{"compound": "Mo3MnB3", "space_group": "Cmcm", "method": "r2SCAN", "Mo 4d orbital occupancy per atom": 5.1, "mean energy of the filled molybdenum 4d states measured from the Fermi level [eV]": -3.52, "Mn 3d orbital occupancy per atom": 5.8, "mean energy of the filled manganese 3d states measured from the Fermi level [eV]": -2.62, "B 2p orbital occupancy per atom": 2.5, "mean energy of the filled boron 2p states measured from the Fermi level [eV]": -4.84}
{"compound": "hafnium carbodiimide", "space_group": "Pbcn", "method": "r2SCAN", "Hf 5d orbital occupancy per atom": 1.9, "Hf 5d-band center vs. VBM (occupied states) [eV]": -4.37, "C 2p orbital occupancy per atom": 1.9, "C 2p-band center vs. VBM (occupied states) [eV]": -4.69, "N 2p orbital occupancy per atom": 3.9, "N 2p-band center vs. VBM (occupied states) [eV]": -3.49}
{"compound": "LuCoIr2B2", "space_group": "Cmmm", "method": "r2SCAN", "Ir 5d orbital occupancy per atom": 7.8, "mean energy of the filled iridium 5d states measured from the Fermi level [eV]": -3.92, "B 2p orbital occupancy per atom": 2.6, "mean energy of the filled boron 2p states measured from the Fermi level [eV]": -4.88}
{"compound": "ordered Ba0.25Ca0.75S", "space_group": "P4/mmm", "method": "r2SCAN+rVV10", "Ba 5p orbital occupancy per atom": 6.0, "Ba 5p-band center vs. VBM (occupied states) [eV]": -11.05, "S 3p orbital occupancy per atom": 5.4, "S 3p-band center vs. VBM (occupied states) [eV]": -1.34}